Computed values

compound, symmetry, functional, interband ε_2 at 3 eV, interband ε_2 at 5 eV
Ni4BaAs2, "Cmmm, no. 65", r²SCAN, 7.5, 6.6